Simulation summary

A free-standing 1.19 nm thick (0001) film of cobalt metal (Co) in P6_3/mmc, #194 (slab of 6 atomic layers, ordered H adlayer (9.6 atoms/nm²) on the top surface) was studied in GGA-PBEsol, where its optimized spacing between layers 1 and 2, counted from the top surface equals 1.940 Å, its optimized spacing between layers 2 and 3, counted from the top surface equals 2.002 Å and its optimized spacing between layers 3 and 4, counted from the top surface equals 1.960 Å.